ordered Sc0.8In0.2N [No. 166], neutral In antisite on the Sc site (In_{Sc}) (site 2 of 2), 30-atom cell, chemical potentials of the pure elements by rev-vdW-DF2 (remark: doubtful: it includes the strain energy of another functional's geometry) → defect formation enthalpy ΔH_f 4.84 eV
ordered In0.6Ga0.4P0.8As0.2 [No. 8], Si replacing P (Si_{P}) (site 2 of 4), 1 in every 12 substituted by PBE (remark: doubtful) → total spin moment per cell 0.053 μB, largest on-site spin moment 0.003 μB
Pb2Mg4I11Br [Pm] by PBE+D3(BJ) → mean atomic volume 35.5 Å³/atom
ZnCd3O4 [P-43m] by SevenNet-0 (machine-learned potential) → bulk elastic modulus 102 GPa
Zr3Ga2 [No. 127], (100) surface, 7.3-Å-thick slab by PBEsol → mean NN distance 2.715 Å, film thickness measured between the outermost atomic centers 5.809 Å, closest atom–atom distance 2.611 Å
γ-MoC [P-6m2], Mn substituting for Mo, 5.56% Mn by PBEsol → lattice parameter a 2.882 Å, c-axis length 2.795 Å, average distance from the dopant site to its 6 nearest neighbors 2.127 Å, ΔV/V (per-atom volumes) -1.198 %
IrPtSi2 [No. 31], Ru replacing Ir (Ru_{Ir}), Ru doping level: 25% by PBE (remark: doubtful: the average over energy may be far from the value at the Fermi level itself, and can even change the other way) → DOS within ~0.4 eV of E_F 0.195 states/eV per atom
W2Se3Te [P3m1], As substituting for Se (site 3 of 3), 8.33% As by PBE+D3(BJ) → lattice parameter a 3.341 Å, c-axis length 12.86 Å, average distance from the dopant site to its 3 nearest neighbors 2.542 Å, ΔV/V (per-atom volumes) -0.808 %
WIrRu2O8 [No. 10] by PBEsol → DOS within ~0.4 eV of E_F 0.622 states/eV per atom
Cd2MgSeTe2 [No. 156], (11-20) surface, 9.1-Å-thick slab by PBEsol → CBM depth below vacuum 4.13 eV
BTaO4 [I41/amd], (110) surface, 8.8 Å film by PBEsol → mean NN distance 1.573 Å, film thickness measured between the outermost atomic centers 8.392 Å, closest atom–atom distance 1.459 Å
Cd5HgS6 [No. 6] by MS2 → mean atomic volume 25.5 Å³/atom
A15 Nb3Ge by PBEsol → DOS within ~0.4 eV of E_F 1.091 states/eV per atom
ordered Mg0.75Zn0.25O [No. 166], (11-20) surface, 6.0-Å-thick slab by PBEsol → mean NN distance 1.997 Å, film thickness measured between the outermost atomic centers 4.457 Å, closest atom–atom distance 1.973 Å
PdNiGe [P4/nmm], (001) surface, 6.3 Å film by PBEsol → E_vac − E_F 4.51 eV
Y2PtZn [No. 123], (110) surface, 10.1-Å-thick slab by r2SCAN → DOS within ~0.2 eV of E_F 0.744 states/eV per atom
Y2O3 [No. 167], As replacing O (As_{O}), 1 in every 18 substituted by LDA → total spin moment per cell 1 μB, largest on-site spin moment 0.449 μB
ordered Zr0.5Ti0.5SiO4 [No. 6], N replacing O (N_{O}) (site 5 of 6), N doping level: 12.5% by PBEsol → total spin moment per cell 1 μB, largest on-site spin moment 0.528 μB
Na2ZnGeO4 [No. 12] by PBE → lattice parameter a 10.90 Å, length of lattice vector b 3.029 Å, c-axis length 5.326 Å, density ρ 4.764 g/cm3, mean NN distance 2.073 Å, average distance between Ge and its 6 nearest neighbours 1.980 Å
hexagonal Na3P [P63/mmc], (0001) surface, 13.3 Å film by PBE+D3(BJ) (remark: doubtful: it includes the strain energy of another functional's geometry) → specific surface energy 0.52 J/m²
ordered In0.5Al0.5P0.5As0.5 [No. 8] by GFN1-xTB (tight binding) → mean atomic volume 23.6 Å³/atom
ordered FeGe0.5Si0.5 [No. 187], Sn replacing Si (Sn_{Si}) (site 1 of 3), 1 in every 9 substituted by PBEsol → DOS within ~0.4 eV of E_F 0.784 states/eV per atom, DOS spin polarization near E_F -56.92 %, total spin moment per cell 21.68 μB, largest on-site spin moment 1.316 μB
Janus PtSSe by PBE+D3(BJ) (remark: doubtful) → DOS within ~0.2 eV of E_F 0.162 states/eV per atom
ordered Ga0.5Al0.5Bi [No. 156], (11-20) surface, 6.7-Å-thick slab by RPBE → CBM depth below vacuum 4.21 eV